Simulation summary

DFT-HSE06 predicts that C on O's site with added H near the interface of amorphous Al2O3 on amorphous InGa3Zn2O8 (1.8 Å into the amorphous InGa3Zn2O8 from interface 1) (remark: one site in one model; includes a wider rearrangement of the stack; an unsure charge correction; its depth differs with its charge; the passivant doesn't stay bonded at the defect; not checked against measurements) has a hydrogen binding energy with respect to interstitial H 5.5 Å into amorphous InGa₃Zn₂O₈ (positive = bound), Fermi level at the valence-band maximum of amorphous InGa₃Zn₂O₈ of -0.81 eV, an EB, positive when bound, relative to interstitial H 5.5 Å deep in amorphous InGa₃Zn₂O₈, EF at the centre of the amorphous InGa₃Zn₂O₈ gap of -0.81 eV and an energy to release H to an interstitial site 5.5 Å into amorphous InGa₃Zn₂O₈, Fermi level at the CBM of amorphous InGa₃Zn₂O₈ of -0.81 eV.